DFT results

| formula | system | functional | remark | result |
|---|---|---|---|---|
| O₂(ads) on bare monoclinic-phase HfO₂(-111) | coverage 0.76 × 10¹⁴ cm⁻², molecular state | ωB97M-V//r2SCAN+rVV10 | not checked against measurements | binding energy to the surface (negative if bound) -0.26 eV |
| tetragonal (P42/nmc) Hf0.5Zr0.5O2 with Ti on 12.5% of the cation sites | stress-free, one quasi-random Hf14Zr14Ti4O64 cell | DFT (PBEsol) | the same calculation in r2SCAN+rVV10 missed its lab check; the tetragonal cell is distorted, and is tetragonal only on average | relative energy (polar Pca2_1 phase = 0) 25.5 meV per formula unit |
| gaseous Cu(acac)(PH3) | name: (acetylacetonato)(phosphine)copper | binary-encounter-Bethe (BEB) theory on Hartree-Fock orbitals with an ωB97M-V threshold | not checked against measurements; its ionization threshold is unsure; Hartree-Fock's electronic state may differ from DFT's | electron-impact ionization rate constant (Maxwellian EEDF, Te = 2 eV) 6.5e-16 m³/s; electron-impact ionization rate constant (Maxwellian EEDF, Te = 3 eV) 4.1e-15 m³/s; electron-impact ionization rate constant (Maxwellian EEDF, Te = 5 eV) 2.4e-14 m³/s; electron-impact ionization rate constant (Maxwellian EEDF, Te = 10 eV) 1.3e-13 m³/s |
| gaseous TiClBr2 | name: dibromochlorotitanium | binary-encounter-Bethe (BEB) theory on Hartree-Fock orbitals with an ωB97M-V threshold | not checked against measurements; its ionization threshold is unsure; Hartree-Fock's electronic state may differ from DFT's | total ionization cross section at an incident electron energy of 70 eV 14.0 Å²; total ionization cross section at an incident electron energy of 100 eV 13.3 Å²; total ionization cross section at an incident electron energy of 200 eV 10.2 Å²; total ionization cross section at an incident electron energy of 500 eV 5.83 Å²; total ionization cross section at an incident electron energy of 1000 eV 3.50 Å² |
| Zn-substituted polar orthorhombic Hf₀.₅Zr₀.₅O₂ with Zn on 6.25% of cation sites and 3.12% of the O sites vacant to compensate it | fully relaxed (zero stress), one Hf₁₅Zr₁₅Zn₂O₆₂ SQS realization, single ferroelectric domain, Voigt axes 1 ∥ long lattice vector and 3 ∥ P counted from fluorite | r2SCAN+rVV10 | not checked against measurements | piezoelectric tensor element e33 -0.93 C/m²; piezoelectric tensor element e31 -0.89 C/m²; piezoelectric tensor element e32 -1.28 C/m²; piezoelectric tensor element e15 0.00 C/m²; piezoelectric tensor element e24 0.73 C/m² |
| Ru-substituting Al at the [001] symmetric tilt Σ5 (310) grain boundary in CsCl-type RuAl | boundary-plane supercell of 0.84 nm² containing one antisite atom | r2SCAN meta-GGA | not checked against measurements | antisite-induced change in the ideal work of separation, per antisite atom, in the Rice-Wang model (negative if cohesion is weakened), antisite atom at the lowest-energy site on either fracture surface -1.20 eV; ΔW_sep, antisite at its most stable fracture-surface site (either surface), per unit area -0.23 J m⁻²; fracture-surface segregation energy of an antisite atom in RuAl, from a bulk substitutional site to its most stable site on either fracture surface, negative if bound -2.30 eV |
| β-Ga2O3 (C2/m) with Sc on 4.17% of the Ga sites (1.6×10²¹ cm⁻³) | periodic array of neutral dopants, site beside 6 O, at the undoped r2SCAN lattice, site symmetry m | r2SCAN meta-GGA | not checked against measurements | mean radius R1 of the first coordination shell of Sc 2.089 Å; length of the shortest bond to scandium 2.020 Å; maximum nearest-neighbor (NN) distance d_max of Sc 2.169 Å; Sc off-center displacement 0.06 Å; mean undoped-host bond length at the substitution site 1.998 Å; mean stress-free linear lattice strain 0.335 % |
| MnP-type NiSi (2 -3 5)/(-1 0 -1) asymmetric 104° grain boundary doped with interstitial oxygen | site ranked 1 of 156 by stability with a machine-learned interatomic potential (1 = most stable), 0.79 solute atoms/nm² | r2SCAN meta-GGA | not checked against measurements; may depend on the cell's size | segregation energy (segregated site minus most favorable site in bulk NiSi) -2.85 eV |